{"compound": "the gas-phase dissociation GeCl3(OSiMe3) → GeCl2(OSiMe3) + Cl", "method": "ωB97M-V//ωB97X-D3(BJ)", "remark": "not checked against measurements", "0 K bond dissociation energy [eV]": 3.90}
{"compound": "the gas-phase dissociation WSF → WF + S", "method": "B2GP-PLYP-D3(BJ)//ωB97X-D3(BJ)", "remark": "not checked against measurements", "0 K bond dissociation energy [eV]": 5.84}
{"compound": "the gas-phase dissociation IrOF4 → IrF4 + O", "method": "ωB97M-V//ωB97X-D3(BJ)", "remark": "not checked against measurements", "0 K bond dissociation energy [eV]": 2.44}
{"compound": "unimolecular decomposition of SiFBr3(g) to SiFBr2(g) and Br(g)", "method": "ωB97M-V//ωB97X-D3(BJ)", "remark": "not checked against measurements", "0 K bond dissociation energy [eV]": 3.92}
{"compound": "gas-phase dissociation CuCp(NCMe) → CuCp + MeCN", "system": "NCMe: acetonitrile", "method": "B2GP-PLYP-D3(BJ)//ωB97X-D3(BJ)", "remark": "not checked against measurements", "0 K bond dissociation energy [eV]": 1.62}
{"compound": "unimolecular decomposition of GeCl3(O2CH)(g) to GeCl2(O2CH)(g) and Cl(g)", "method": "r2SCAN-D4//ωB97X-D3(BJ)", "remark": "not checked against measurements", "0 K bond dissociation energy [eV]": 3.67}
{"compound": "gas-phase dissociation MgCpBr → MgCp + Br", "method": "B2GP-PLYP-D3(BJ)//ωB97X-D3(BJ)", "remark": "not checked against measurements", "0 K bond dissociation energy [eV]": 4.25}
{"compound": "the gas-phase dissociation CHFClI → CFClI + H", "method": "PBE0-D3(BJ)//ωB97X-D3(BJ)", "remark": "not checked against measurements", "0 K bond dissociation energy [eV]": 3.87}
{"compound": "gas-phase dissociation RhMe(CO) → Rh(CO) + CH3", "method": "PBE0-D3(BJ)//ωB97X-D3(BJ)", "remark": "not checked against measurements", "0 K bond dissociation energy [eV]": 2.27}
{"compound": "the gas-phase dissociation PO(OMe) → PO + OCH3", "method": "PBE0-D3(BJ)//ωB97X-D3(BJ)", "remark": "not checked against measurements", "0 K bond dissociation energy [eV]": 4.14}
{"compound": "gas-phase dissociation BMe2(NH3) → BMe(NH3) + CH3", "method": "r2SCAN-D4//ωB97X-D3(BJ)", "remark": "not checked against measurements", "0 K bond dissociation energy [eV]": 3.78}
{"compound": "unimolecular decomposition of AlH2(OSiH3)(g) to AlH(OSiH3)(g) and H(g)", "method": "ωB97M-V//ωB97X-D3(BJ)", "remark": "not checked against measurements", "0 K bond dissociation energy [eV]": 3.64}
{"compound": "the gas-phase dissociation CH2FI → CH2I + F", "method": "ωB97M-V//ωB97X-D3(BJ)", "remark": "not checked against measurements", "0 K bond dissociation energy [eV]": 4.63}
{"compound": "unimolecular decomposition of MoOFCl(g) to MoOCl(g) and F(g)", "method": "B2GP-PLYP-D3(BJ)//ωB97X-D3(BJ)", "remark": "not checked against measurements", "0 K bond dissociation energy [eV]": 5.63}
{"compound": "unimolecular decomposition of CF3CH2OH(g) to OCH2CF3(g) and H(g)", "system": "parent molecule: 2,2,2-trifluoroethanol", "method": "PBE0-D3(BJ)//ωB97X-D3(BJ)", "remark": "not checked against measurements", "0 K bond dissociation energy [eV]": 4.31}
{"compound": "unimolecular decomposition of Mo(O)HCl(g) to MoHCl(g) and O(g)", "method": "B2GP-PLYP-D3(BJ)//ωB97X-D3(BJ)", "remark": "not checked against measurements", "0 K bond dissociation energy [eV]": 6.88}
{"compound": "the gas-phase dissociation Se(OH)(OiPr) → Se(OH) + OiPr", "method": "CCSD(T)//ωB97X-D3(BJ)", "remark": "not checked against measurements", "0 K bond dissociation energy [eV]": 2.60}
{"compound": "unimolecular decomposition of POF3(g) to PF3(g) and O(g)", "method": "r2SCAN-D4//ωB97X-D3(BJ)", "remark": "not checked against measurements", "0 K bond dissociation energy [eV]": 5.68}
{"compound": "gas-phase dissociation InHMe2 → InMe2 + H", "method": "PBE0-D3(BJ)//ωB97X-D3(BJ)", "remark": "not checked against measurements", "0 K bond dissociation energy [eV]": 2.88}
{"compound": "Al(SiH3)Cl2 → AlCl2 + SiH3 (gas phase)", "method": "r2SCAN-D4//ωB97X-D3(BJ)", "remark": "not checked against measurements", "0 K bond dissociation energy [eV]": 2.78}
{"compound": "gas-phase dissociation Al(tBu)3 → Al(tBu)2 + tBu", "method": "PBE0-D3(BJ)//ωB97X-D3(BJ)", "remark": "not checked against measurements", "0 K bond dissociation energy [eV]": 2.59}
{"compound": "BH2(CF3) → BH2 + CF3 (gas phase)", "method": "r2SCAN-D4//ωB97X-D3(BJ)", "remark": "not checked against measurements", "0 K bond dissociation energy [eV]": 4.08}
{"compound": "gas-phase dissociation Sn(O)Me → SnO + CH3", "method": "r2SCAN-D4//ωB97X-D3(BJ)", "remark": "not checked against measurements", "0 K bond dissociation energy [eV]": 0.62}
{"compound": "gas-phase dissociation GeF4(SMe2) → GeF3(SMe2) + F", "method": "r2SCAN-D4//ωB97X-D3(BJ)", "remark": "not checked against measurements", "0 K bond dissociation energy [eV]": 4.95}